Calculated properties

## SrSc2Cu7 in R-3m
r2SCAN results
calculated band gap: 0.00 eV

## Ru2AuAl3 in P-3m1
r2SCAN results
magnetization M: 0.00 μB/atom

## PbInBr3 in Cmcm
HSE06 with spin-orbit coupling results
Eg^dir − Eg (HSE06+SOC): 0.00 eV

## ZrP in Fm-3m
r2SCAN+rVV10 results
mass per unit volume: 5.52 g/cm3
cohesive energy (E_coh): 6.29 eV/atom
D(EF): 0.448 per eV per atom
measured: density = 5.43 g/cm³ (α, X-ray)

## −1.2%-strained AlGaIn2As2Sb2
VASP (mBJ) results
bimolecular radiative recombination coefficient B: 0.297 10⁻¹⁰ cm³/s
log10 of the direct electron Auger coefficient Cn: -29.13 cm⁶/s
lowest indirect valley (X or L) energy above the direct valley: 0.125 eV

## PtSi39 in I-4
r2SCAN results
formation energy: 0.01 eV/atom

## Au/Ir(111) at +1% strain
VASP (RPBE) results
d-band center: -3.40 eV
lowest exchange energy Eex with the second layer: 1.46 eV
residual of OH from the linear scaling relationship (LSR): 0.12 eV
ORR overpotential η_ORR: 0.777 V

## AlGaP2/Si heterojunction with anion–Si interface bonds and +1% strain in the Si
VASP (PBE) results
remark: positive if it keeps its carrier in the second material
valence band discontinuity: 0.289 eV
conduction band discontinuity: 0.827 eV

## YLF in I41/a
r2SCAN results
mass per unit volume: 4.00 g/cm3
energy relative to competing phases: -10 meV per atom
cohesive energy (E_coh): 5.59 eV/atom
measured: density = 3.968 g/cm³

## CuRhTe2 in P-3m1
r2SCAN results
average volume per atom: 20.4 Å^3/atom

## GaAs, doped with 10^18.3 cm⁻³ Zn, grown at 800 °C with anion share 0.9 and 10^−1.5 bar of hydrogen, annealed at 625 °C
VASP (PBEsol) results
log10 p (cm^-3): 18.30
thermal ionisation energy of the acceptor: 0.0212 eV
μ − μ_sat: -1.04 eV

## scheelite-type cerium(IV) germanate
r2SCAN+U results
magnetization M: 0.00 μB/atom

## Cs2W3P3 in P-6m2, (10-10) surface, another cut
PBE results
specific surface energy: 0.29 J/m2

## 3R-tantalum carbosulfide in R-3m
r2SCAN+rVV10 results
formation energy: -1.08 eV/atom

## Si: the Si(001) surface with 2 As, 1 P and 1 H added, structure fc901d
Our DFT code (PBEsol) results
total energy change from the initial state: -0.57 eV

## CaMgF4 in C2/c
r2SCAN results
formation energy: -4.00 eV/atom

## ZrO2: monoclinic ZrO2 with 1 C added and 3 O removed, in charge state −1, structure 9a123b
Our DFT code (PBEsol) results
total energy change from the initial state: -0.74 eV

## UAu2In in Fm-3m
r2SCAN results
mass per unit volume: 14.13 g/cm3
energy relative to competing phases: -49 meV per atom
cohesive energy (E_coh): 4.15 eV/atom
D(EF): 0.58 per eV per atom

## Na2CaP4O12 in P4/nbm
PBEsol, at the excited state's structure results
Ce³⁺ 5d-to-CB energy separation ΔE: 0.90 eV

## ZrSiS4 in P-1
HSE06 results
calculated band gap: 2.72 eV

## Na2ZnO2 in Ibam, element: Na, temperature: 600, vacancies: 2
PET-MAD, by classical dynamics results
log σ_ion (or upper bound) for Na from uMLIP MD at T = 600 K and 2% Na-site vacancy concentration: -0.11 S/cm
activation energy of sodium self-diffusion with 2% vacancies on the sodium sublattice from molecular dynamics with a universal machine-learning interatomic potential: 0.09 eV

## NpSn2Ge in P4/mmm
r2SCAN results
average volume per atom: 23.5 Å^3/atom

## 10^18.83 cm⁻³ Be-doped GaAs from growth at 1000 °C and anion share 0.25
HSE (33% exact exchange) defect energies in mass action results
log10 p (cm^-3): 18.83
compensating charge density (log10 of the value in cm⁻³): 13.25
base-10 logarithm of the equilibrium solubility in cm⁻³: 19.78
μ − μ_sat: -0.493 eV

## K3ScBr6 in P21/c
r2SCAN with spin-orbit coupling, ΔSCF scaled to measurement results
E_abs(Bi³⁺, A band): 3.27 eV